Computed values

Within r2SCAN, orthorhombic BaNiScS3 (Cmcm) is found to have a Ni–S nearest-neighbor distance of 2.28 angstrom, a Sc–S nearest-neighbor distance of 2.57 angstrom and a Ba–S nearest-neighbor distance of 3.12 angstrom.